Calculated properties

amorphous SiO2 with 4.1 OH per nm², reaction O-H* + AlMe3 → O-AlMe2* + CH4 (AlMe3 = trimethylaluminium), 1.45 nm² cell | ωB97M-V//r²SCAN+rVV10 (remark: r2SCAN+rVV10 missed its lab check on barriers; one patch of a glass that a learned potential made; the slab has a lower form) | activation barrier (from the adsorbed state): 0.37 eV | transition-state energy (relative to the separated reactants): -0.72 eV
H-Si(110) surface with each top Si atom singly terminated, etch step (*Si)(*SiH)2SiF + HF(g) + NH3(g) → (*Si)(*SiH)SiF2 + *SiH2 + NH3(g) (HF breaking the Si-Si chain bond, with NH3 as the proton's relay), 1.25 nm² cell | HSE06-D3(BJ)//r²SCAN+rVV10 with a CCSD(T) cluster correction (remark: r2SCAN+rVV10 missed its lab check on barriers) | activation barrier (from the adsorbed state): 1.60 eV | transition-state energy (relative to the separated reactants): 0.78 eV | reverse barrier (from the adsorbed products): 1.29 eV